First-principles data

nickel selenate (Cmcm, No. 63)
functional: r²SCAN+U
modulus of elasticity in shear: 49.4 GPa
elastic modulus: 124 GPa
Poisson ratio: 0.25
D_calc: 4.77 g cm⁻³
inverse volume compressibility: 77.8 GPa
A^U: 0.53
expt.: density 4.808 g/cm³ (NiSO4 type, 298 K, X-ray density, X-ray powder diffraction)